a-SiO2 with a surface OH coverage of 4.1 per nm², reaction O-H* + Ta(NMe2)5 → O-Ta(NMe2)4* + HNMe2 (Ta(NMe2)5 = pentakis(dimethylamido)tantalum) at a full inhibitor layer of acetic acid (bound by AcOH + OH* → C2H3O2* + H2O; 3.4 per nm²), in-plane cell area 1.45 nm², pressure of the gas 10 Pa by transition-state theory on HSE06-D3(BJ)//r²SCAN+rVV10 (remark: not checked against measurements; one patch of a glass that a learned potential made; the slab has a lower form; with estimated vibrations) -> Arrhenius activation energy of the reaction from the adsorbed state (250 °C) 1.69 eV, log10 of the rate constant of the reaction from the adsorbed state in s⁻¹ (250 °C) -3.1, log10 of the reaction probability per collision (250 °C) -20.0
amorphous Si3N4 with 4.3 NH2 and 4.3 NH per nm², reaction N-H* + Hf(OtBu)4 → N-Hf(OtBu)3* + tBuOH (Hf(OtBu)4 = tetrakis(tert-butoxo)hafnium) at a full inhibitor layer of acetylacetone (enol) (bound by Hacac + NH2* → C5H7O2* + NH3; 3.4 per nm²), less one molecule per cell,, 1.16 nm² cell, gas at 10 Pa by transition-state theory on rev-vdW-DF2//r²SCAN+rVV10 (remark: not checked against measurements; a higher saddle may lie on the way; crowded by its periodic images; its edge-sharing tetrahedra may be unusually reactive; one patch of a glass that a learned potential made; the slab has a lower form; with estimated vibrations) -> Arrhenius activation energy of the reaction from the adsorbed state (250 °C) 4.15 eV, log10 of the rate constant of the reaction from the adsorbed state in s⁻¹ (250 °C) -26.9
clean W(110), reaction HfCl4 → HfCl3* + Cl* at a full inhibitor layer of 2,2,6,6-tetramethyl-3,5-heptanedione (enol) (bound by Hthd → C11H19O2* + ½ H2; 1.3 per nm²), in-plane cell area 1.48 nm², pressure of the gas 10 Pa by transition-state theory on r²SCAN+rVV10 (remark: not checked against measurements; from a constrained structure, not a true saddle; the top may be a constrained point on the way into the layer; with estimated vibrations) -> Arrhenius activation energy of the reaction from the adsorbed state (250 °C) 0.73 eV, log10 of the prefactor of the reaction from the adsorbed state in s⁻¹ (250 °C) 12.1, log10 of the rate constant of the reaction from the adsorbed state in s⁻¹ (250 °C) 5.1, log10 of the reverse rate constant in s⁻¹ (250 °C) -2.6, log10 of the reaction probability per collision (250 °C) -7.2